- K2ReF6 (P-3m1): DFT-r2SCAN shear modulus (Hill average) 17.48 GPa, Young's modulus (Hill average) 45.08 GPa, elastic constant C11 64.07 GPa, elastic constant C12 24.71 GPa, elastic constant C13 23.98 GPa, elastic constant C33 50.21 GPa
- Ga2 In4 La1 Pt1 (P4/mmm, #123): SevenNet-0 (machine-learned potential) shear modulus (Hill average) 11.28 GPa, Young's modulus (Hill average) 32.04 GPa, elastic constant C11 81.87 GPa, elastic constant C12 55.93 GPa, elastic constant C13 60.61 GPa, elastic constant C33 83.04 GPa